Q: What does PBEsol give for the band of the C-C stretch of CH bonded to two C and Mg (the lower in wavenumber of 2 such; one mode per cell) at the reacting site after the step O-SiMe3* + MgCp2 → O-Mg(C5H5)* + Si(C5H5)Me3 (earlier: SiMe3(NMe2) binds at O-H and loses NMe2 as HNMe2) on (101) surface of α-cristobalite SiO2 with 4.9 Q³ silanols/nm² (1.6 nm² per periodic cell) (remark: not checked against measurements; the product may have lower forms; rough, from few k-points)?
A: The infrared band strength per cell, summed over the two in-plane axes is 0.6 km/mol.